formula  symmetry  case  method  remark  result
NbPCl  R3m, #160  -  PBE+D3(BJ)  -  mean density of states in a window of roughly ±0.2 eV centred on E_F 0.829 states/eV per atom; avg. Fermi velocity v_F 2.715 10⁵ m/s
ZrSiC2  R3m, #160  -  PBE  without LO-TO splitting  ω_max(Γ) 749 1/cm
Mg3PAs  Pmm2  +3% biaxial strain in the (010) plane, other dimensions held  PBE  -  calculated smallest valence-to-conduction band gap at the same k-point 1.098 eV
I-AuBr  -  -1% (110) biaxial strain  PBE+D3(BJ)  -  calculated bandgap 1.72 eV
In4TeSeS2  P3m1  +3% biaxial strain in the (0001) plane, other dimensions held  LDA  -  calculated bandgap 0.00 eV
Ta2Al3C4  P63/mmc, #194  -1% (11-20) biaxial strain  r²SCAN  -  average volume per atom 11.0 Å3/atom
Ge3Si11  Imm2, #44  +3% axial strain in the [100] direction  PBE  doubtful: the gap is so narrow that the bands may be inverted  effective mass of electrons 0.33 m_e
LaCuTa2O7  I-4m2, #119  -  r²SCAN  -  formation energy from the elements -2.88 eV per atom
Fe5Rh4Co  P4/m, #83  -  SCAN  -  mean density of states in a window of roughly ±0.2 eV centred on E_F 0.785 states/eV per atom; spin polarization near E_F -75.67 %; maximum site-projected spin moment 3.373 μ_B
half-Heusler YNiBi  -  -  GW (G0W0 from PBE)  -  calculated bandgap 0.71 eV
CdHg3Zn2O6  P3m1, #156  under 3 GPa pressure  LDA (VWN)  -  calculated bandgap 0.00 eV
Ga2Te2Se  -  2D sheet  revPBE  -  calculated smallest valence-to-conduction band gap at the same k-point 0.769 eV